Calculated properties

| formula | symmetry | system | method | remark | isotropic average of the dilute-limit defect resistivity per at.% [μΩ cm per at.%] |
|---|---|---|---|---|---|
| ZrSi2 | Cmcm | B on Si's site, the 4c Si site whose nearest neighbor is Si at 2.39 Å | LAK + defect scattering theory | not checked against measurements | 2.90 |